CdGaON in Pca2₁, orthorhombic | HSE06 | net spin moment: 0.0 Bohr magnetons per atom
Rb₂SiAs₂ in Ibam, orthorhombic | HSE06 | net spin moment: 0.0 Bohr magnetons per atom
CrZrSbO₆ in P4₂nm, tetragonal | r²SCAN+U | net spin moment: 0.0 Bohr magnetons per atom
TbMn₄Al₈ intermetallic in I4/mmm, tetragonal | r2SCAN (remark: 4f moments left out) | net spin moment: 0.0 Bohr magnetons per atom
Hf₃GeO₈ in P4̄3m, cubic | r2SCAN | net spin moment: 0.0 Bohr magnetons per atom
Zr₆Co₁₆Zn₇ intermetallic in Fm3̄m, cubic | r2SCAN | net spin moment: 0.0 Bohr magnetons per atom
La4SbTe2 in I-42d | r²SCAN+rVV10 | net spin moment: 0.0 Bohr magnetons per atom
Li₅TaO₅ (lithium tantalum oxide) in C2/m, monoclinic | r²SCAN+rVV10 | net spin moment: 0.0 Bohr magnetons per atom
GeSi₂S₆ in C2/c, monoclinic | HSE06 | net spin moment: 0.0 Bohr magnetons per atom
trirutile Cr₂WO₆ | r²SCAN+U | net spin moment: 0.0 Bohr magnetons per atom
NdZrH₄ (neodymium zirconium hydride) in P4/mmm, tetragonal | r2SCAN (remark: 4f moments left out) | net spin moment: 0.0 Bohr magnetons per atom
CaBe₂As₂ (calcium beryllium arsenide) in P3̄m1, trigonal | HSE06 | net spin moment: 0.0 Bohr magnetons per atom
LaB2O4Cl in P-1 | r²SCAN+rVV10 | net spin moment: 0.0 Bohr magnetons per atom
BiNiTe (bismuth nickel telluride) in Pmn2₁, orthorhombic | r²SCAN+rVV10 | net spin moment: 0.0 Bohr magnetons per atom
CaAl12O19 in P63/mmc | r²SCAN+rVV10 | net spin moment: 0.0 Bohr magnetons per atom
MnIn₂F₆ (manganese indium fluoride) in P1̄, triclinic | HSE06+D3 (remark: the magnetic order is undecided) | net spin moment: 0.0 Bohr magnetons per atom
Mg₆SeS₅ in C2/m, monoclinic | HSE06 | net spin moment: 0.0 Bohr magnetons per atom
Rb₂PbO₃ (rubidium lead oxide) in Cmc2₁, orthorhombic | r²SCAN+rVV10 | net spin moment: 0.0 Bohr magnetons per atom
KNaTe (potassium sodium telluride) in Pnma, orthorhombic | r2SCAN | net spin moment: 0.0 Bohr magnetons per atom
orthorhombic perovskite potassium calcium fluoride | r2SCAN | net spin moment: 0.0 Bohr magnetons per atom
MgCdS₂ (magnesium cadmium sulfide) in P4̄m2, tetragonal | r²SCAN+rVV10 | net spin moment: 0.0 Bohr magnetons per atom
LaTb2Se4 in Cmcm | r²SCAN+rVV10 (remark: 4f moments left out) | net spin moment: 0.0 Bohr magnetons per atom
juangodoyite Na₂Cu(CO₃)₂ in P2₁/c, monoclinic | r²SCAN+U (remark: the magnetic order is undecided) | net spin moment: 0.1 Bohr magnetons per atom
Zn2MoO4(SeO3) in P21 | HSE06 | net spin moment: 0.0 Bohr magnetons per atom
hafnium oxysulfide in P2₁3, cubic | r2SCAN | net spin moment: 0.0 Bohr magnetons per atom
WRu3 in P63/mmc | r2SCAN | net spin moment: 0.0 Bohr magnetons per atom
Th₂TlH₄ (thorium thallium hydride) in I4/mcm, tetragonal | r²SCAN+rVV10 | net spin moment: 0.0 Bohr magnetons per atom
AuInSe₂ (gold indium selenide) in R3̄m, rhombohedral | r2SCAN | net spin moment: 0.0 Bohr magnetons per atom
HgGa₄As₄S in R3m, rhombohedral | r²SCAN+rVV10 | net spin moment: 0.0 Bohr magnetons per atom
BaPd₂Sn intermetallic in Pmmn, orthorhombic | r²SCAN+rVV10 | net spin moment: 0.0 Bohr magnetons per atom
berlinite (aluminum orthophosphate) in P3₁21, trigonal | r2SCAN | net spin moment: 0.0 Bohr magnetons per atom
Sc₂OsAl intermetallic in P4/mmm, tetragonal | r2SCAN | net spin moment: 0.0 Bohr magnetons per atom